Calculated properties

Q: What does r²SCAN give for TiNiGa in contact with Ge(001)?
A: The interfacial energy per unit area (γ<sub>int</sub>) is 0.90 J m-2.

Q: What does r²SCAN give for IrSi in contact with InP(001)?
A: The interfacial energy per unit area (γ<sub>int</sub>) is 1.18 J m-2.

Task: estimate the r²SCAN result for TiSi<sub>2</sub> in contact with SiGe(110).
Answer: interfacial energy per unit area (γ<sub>int</sub>) 1.49 J m-2

Q: What does r²SCAN give for ScGe in contact with CdS(000-1)?
A: The interfacial energy per unit area (γ<sub>int</sub>) is -1.40 J m-2.

Q: What does r²SCAN give for Sc<sub>3</sub>Si<sub>5</sub> in contact with Si(001), with segregated Ga?
A: The interfacial energy per unit area (γ<sub>int</sub>) is 0.83 J m-2.

Task: estimate the r²SCAN result for Sc<sub>5</sub>Pb<sub>3</sub> in contact with 6H-SiC(000-1).
Answer: interfacial energy per unit area (γ<sub>int</sub>) 1.09 J m-2

Task: estimate the r²SCAN result for AgZn in contact with 4H-SiC(0001).
Answer: interfacial energy per unit area (γ<sub>int</sub>) 1.74 J m-2

Q: What does r²SCAN give for Ti5Ge3 on SiGe(001)?
A: The interfacial energy per unit area (γ<sub>int</sub>) is 1.15 J m-2.

Task: estimate the r²SCAN result for PdSi in contact with Si(110), with segregated Be.
Answer: interfacial energy per unit area (γ<sub>int</sub>) 0.95 J m-2

Task: estimate the r²SCAN result for In in contact with Ge(111).
Answer: interfacial energy per unit area (γ<sub>int</sub>) 0.30 J m-2

Task: estimate the r²SCAN result for VIr<sub>3</sub> in contact with GaN(000-1).
Answer: interfacial energy per unit area (γ<sub>int</sub>) 2.03 J m-2

Task: estimate the r²SCAN result for Ga in contact with Ge(001).
Answer: interfacial energy per unit area (γ<sub>int</sub>) 0.73 J m-2

Task: estimate the r²SCAN result for NiBi2 on AlN(0001).
Answer: interfacial energy per unit area (γ<sub>int</sub>) 2.09 J m-2

Task: estimate the r²SCAN result for CaGe<sub>2</sub> in contact with diamond(111).
Answer: interfacial energy per unit area (γ<sub>int</sub>) 3.44 J m-2

Q: What does r²SCAN give for PtSn in contact with diamond(111)?
A: The interfacial energy per unit area (γ<sub>int</sub>) is 3.60 J m-2.

Q: What does r²SCAN give for Ta<sub>2</sub>Ni in contact with 4H-SiC(0001)?
A: The interfacial energy per unit area (γ<sub>int</sub>) is 1.20 J m-2.

Task: estimate the r²SCAN result for Ta in contact with InAlAs<sub>2</sub>(110).
Answer: interfacial energy per unit area (γ<sub>int</sub>) 0.56 J m-2

Q: What does r²SCAN give for PdSb in contact with 6H-SiC(000-1)?
A: The interfacial energy per unit area (γ<sub>int</sub>) is 1.34 J m-2.

Q: What does r²SCAN give for TiGa<sub>3</sub> in contact with AlGaN<sub>2</sub>(10-10)?
A: The interfacial energy per unit area (γ<sub>int</sub>) is 1.39 J m-2.

Task: estimate the r²SCAN result for LaRh<sub>2</sub> in contact with Si(111).
Answer: interfacial energy per unit area (γ<sub>int</sub>) -1.44 J m-2

Q: What does r²SCAN give for V<sub>5</sub>Si<sub>3</sub> in contact with Si(110), with segregated Ti?
A: The interfacial energy per unit area (γ<sub>int</sub>) is 0.97 J m-2.

Task: estimate the r²SCAN result for PdGe on GaN(0001).
Answer: interfacial energy per unit area (γ<sub>int</sub>) 1.47 J m-2

Q: What does r²SCAN give for ScGa<sub>2</sub> in contact with CdSe(000-1)?
A: The interfacial energy per unit area (γ<sub>int</sub>) is -0.32 J m-2.

Q: What does r²SCAN give for Hf2Pd on Si(110)?
A: The interfacial energy per unit area (γ<sub>int</sub>) is 0.29 J m-2.